silicon [Fd-3m], Tl substituting for Si at the Lomer dislocation, Burgers vector 1/2⟨110⟩, line along ⟨110⟩, glide plane (001), core structure: 5/7 ring, one defect per 15.4 Å of line by DFT-r2SCAN (remark: the crystal between the cell's cores is strongly sheared) => d_min(Tl–X) in bulk, X = any neighboring atom, charge state -1 2.53 Å, net charge on the thallium atom from Löwdin population analysis, for the bulk defect with total charge -1 -0.22 e